First-principles data

CaNi4B (space group P6/mmm), r2SCAN structure by r2SCAN + Boltzmann transport with a constant mean free path (remark: this method missed its lab check; the bands' parts of the mean Hall coefficient nearly cancel, so unequal scattering could change even its sign) => apparent charge-carrier density from the modulus of the mean Hall constant at 295 K 8.98 ×10²² cm⁻³, Hall-effect mobility at 295 K per nm of carrier mean free path 0.405 cm²/(V s)
InGaZnO4 (amorphous), nearest metal to an H on metal at an O vacancy holding two H (charge 0) by HSE06 ΔSCF on r2SCAN geometries (remark: not checked against measurements; a learned potential made the glass; some sites include a lasting rearrangement of the glass) => highest In 3d core-level shift among 8 In sites, relative to the mean In 3d binding energy of the defect-free film 0.22 eV, 1-standard-deviation spread of the In 3d XPS chemical shift over the 8 sites at which that atom is indium 0.18 eV
4H-SiC (space group P63mc), N on C's site next to a vacancy of C, 4H polytype, charge 0, Cs symmetry by PBEsol at r2SCAN's lattice => average N–Si bond length over 3 bonds to the defect N 1.812 Å
polar orthorhombic (Pca21) HfO2 with Gd on 6.25% of the cation sites and compensating vacancies on 1.56% of the O sites, (001) film at -1% biaxial strain, one quasi-random Hf30Gd2O63 cell, single domain, axis 1 the long one and 3 along the polarization as counted from fluorite by r2SCAN+rVV10 (remark: not checked against measurements) => substrate-clamped piezoelectric constant d33,f in the out-of-plane direction -2.96 pm/V
decomposition of surface-bound N2 to 2 surface-bound nitrogen atoms on the Ru(0001) facet by r2SCAN+rVV10//rev-vdW-DF2 (remark: not checked against measurements) => ΔE_rxn (species adsorbed separately) -1.90 eV
Ge–H bond oxidation in GeH(GeH3)2-H (germanium cluster model) by aqueous HOCl, 3 further explicit waters, etchant at 1 mol/L, one-step oxidation by PBE0-D3(BJ)/SMD//B3LYP-D4 (remark: this method missed its lab check; the change with temperature is unreliable; B3LYP-D4 and ωB97M-V disagree, so the saddle may be misplaced; ωB97M-V's barriers for Ge and SiGe are far above those from measured etch rates) => log10 of the per-bond transition state theory rate in s⁻¹ at 80 °C in 1 M etchant -2.3
non-crystalline In-Zn oxide of metal composition In:Zn = 1:3, O atom (bonded to 1 In and 3 Zn; 3.40 Å from the defect) at an O vacancy (charge +2; the missing O was bonded to 2 In and 2 Zn; nearest metals In at 2.1 Å, Zn at 2.6 Å, Zn at 2.6 Å, In at 2.7 Å and Zn at 3.2 Å) by r²SCAN (remark: not checked against measurements; a learned potential made the glass; includes a lasting rearrangement of the glass; without the cell's charged background, about 0.2 eV higher per unit of positive charge; with the core hole its sign may differ) => initial-state chemical shift of the O 1s binding energy from its mean in the defect-free film 0.47 eV, initial-state O 1s core-level binding energy shift relative to the same atom in the defect-free structure 0.12 eV
initially bare CoSi2(111), ending in a Si-Co-Si trilayer, after adsorbing 16.4 F per nm², 1.10 nm² cell by r2SCAN+rVV10 (remark: a rebuilt layer, which a real surface needn't reach; r2SCAN+rVV10's magnetism here may be an artefact) => mean QTAIM (Bader) atomic charge in the starting surface, surface Co subsequently bonded to 2 added F -1.03 e, average Bader charge on surface Co atoms with 2 added F, after surface modification -0.36 e, d_bb(Co–Si), mean over intact back bonds, before modification, surface Co bonded to 2 added F 2.292 Å, d_bb(Co–Si), mean over intact back bonds, after modification, surface Co bonded to 2 added F 2.270 Å
the reaction Al(C2H5)F2* → AlF2* + C2H5* on Al-terminated RuAl(100) by harmonic transition-state theory on r2SCAN+rVV10//rev-vdW-DF2 (remark: the same calculation in rev-vdW-DF2 missed its lab check on barriers) => log10 of the forward rate constant in s⁻¹ at 200 °C -3.9, log10 of the forward rate constant in s⁻¹ at 300 °C -0.9, log10 of the forward rate constant in s⁻¹ at 400 °C 1.2, 300 °C reverse rate constant per site at unit coverages, log10(k/s⁻¹) 8.4, log10 of the reaction probability per gas-surface collision at 300 °C 0.0
gas-phase reaction GaBr3(OH2) → GaBr3 + H2O by a collision-limit estimate on PBE0-D3(BJ) (remark: not checked against measurements) => common logarithm of an upper bound on the high-pressure-limit rate constant in s⁻¹ at 200 °C 8.9, common logarithm of an upper bound on the high-pressure-limit rate constant in s⁻¹ at 300 °C 10.2, common logarithm of an upper bound on the high-pressure-limit rate constant in s⁻¹ at 400 °C 11.1
N on O's site in amorphous In-Zn oxide (In:Zn = 1:2), at an O site originally bonded to Zn at 2.02 Å, Zn at 2.04 Å, In at 2.09 Å, In at 2.16 Å by r²SCAN (remark: a learned potential made the glass; not checked against measurements, and a related check on crystals missed; one site in one model; in a larger cell the conduction band may take its electrons) => O vacancy filling energy relative to ½N2 (q = 0 empty, q = -1 filled, E_F at the CBM, negative if exothermic) 1.23 eV, O vacancy filling energy relative to ½N2 (q = +2 empty, q = -1 filled, E_F at the CBM, negative if exothermic) 2.04 eV
beta-silicon nitride (space group P6_3/m), Si_i, net spin 1 μB at charge +1 and 0 μB at charge 0 by HSE06 (remark: the spin is unsure) => trap level E_t − E_v (+/0) 3.59 eV, trap depth E_c − E_t (+/0) 2.18 eV
monoclinic hafnium oxide, Ir_i, in its lowest form at each charge by r²SCAN (remark: not checked against measurements) => lowest principal value of the force dipole tensor at defect charge q = -1, Fermi level at the top of the valence band (positive when it dilates the crystal) 7.8 eV, intermediate principal double-force moment of the defect (elastic dipole, positive = expansive), charge -1, Fermi level at the top of the valence band 16.9 eV, highest elastic dipole principal value for the defect with charge -1, Fermi level at the top of the valence band (expansion positive) 22.4 eV
clean (110) facet of W, reaction Hf(NMe2)4 → Hf(NMe2)3* + NMe2* (Hf(NMe2)4 = tetrakis(dimethylamido)hafnium) at a full inhibitor layer of thiophene (bound by thiophene → C4H4S*; 2.7 per nm²), 1.48 nm² cell by rev-vdW-DF2//r2SCAN+rVV10 (remark: not checked against measurements; other bonds change too) => ΔE_r for forming the adsorbed products from the non-interacting reactants -0.60 eV
silicon-I, (V_Si–Al_Si) defect complex, net spin 2 μB at charge -1 and 1 μB at charge -2 by HSE06 (remark: the spin is unsure; it has rearranged away from the named sites; other motions may carry the capture; such barriers missed their lab check, and real ones can be far lower) => Marcus barrier for hole capture in charge state -2 1.75 eV
OH-terminated amorphous SiO2 (4.1 OH nm⁻²), MoOCl4 adsorbed on a full inhibitor layer of butylphosphonic acid (bound by BuPO3H2 + OH* → PC4H10O3* + H2O; 3.4 per nm²), less one molecule per cell,, 1.45 nm² cell by transition-state theory on optB88-vdW//r2SCAN+rVV10 (remark: not checked against measurements; one patch of a glass that a learned potential made; the slab has a lower form; with estimated vibrations) => Arrhenius desorption activation energy of the intact molecule at 400 °C 1.61 eV, log10 of the rate coefficient for molecular desorption in s⁻¹ at 250 °C 2.6, log10 of the rate coefficient for molecular desorption in s⁻¹ at 400 °C 6.0, log10 of the rate coefficient for molecular desorption in s⁻¹ at 550 °C 8.2